1. BaMoF5 (C2/c): r²SCAN+U nearest neighbours (Mo–F) 2.03 Å, nearest neighbours (Ba–F) 2.53 Å
2. Bi4V2O11 (P-1): r²SCAN nearest neighbours (V–O) 1.66 Å, nearest neighbours (Bi–O) 2.22 Å
3. Mn15O20Br6 (Fm-3m): r²SCAN+U nearest neighbours (Mn–O) 1.90 Å, nearest neighbours (Mn–Br) 2.83 Å
4. FeZr6Cl15 (Im-3m): r²SCAN+rVV10 nearest neighbours (Fe–Zr) 2.44 Å, nearest neighbours (Zr–Cl) 2.54 Å
5. cesium lead carbonate fluoride (P-6m2): r²SCAN nearest neighbours (C–O) 1.29 Å, nearest neighbours (Pb–F) 2.49 Å, nearest neighbours (Cs–O) 3.10 Å
6. tetragonal InTe (I4/mcm): r²SCAN+rVV10 nearest neighbours (In–Te) 2.83 Å
7. NH4B3O5 (C2/c): r²SCAN nearest neighbours (N–H) 1.02 Å, nearest neighbours (B–O) 1.36 Å
8. SnMo6Se8 (R-3): r²SCAN nearest neighbours (Mo–Se) 2.52 Å, nearest neighbours (Sn–Se) 2.87 Å
9. Mo2C (Pbcn): r²SCAN nearest neighbours (Mo–C) 2.09 Å
10. InCrO4F (C2/m): r²SCAN nearest neighbours (Cr–O) 1.63 Å, nearest neighbours (In–F) 2.10 Å
11. ordered RuAs0.5P1.5 (Pm): r²SCAN nearest neighbours (P–P) 2.29 Å, nearest neighbours (As–P) 2.32 Å, nearest neighbours (Ru–P) 2.32 Å
12. tin(II) chloride phosphate (Ama2): r²SCAN nearest neighbours (P–O) 1.53 Å, nearest neighbours (Sn–O) 2.15 Å, nearest neighbours (Sn–Cl) 3.03 Å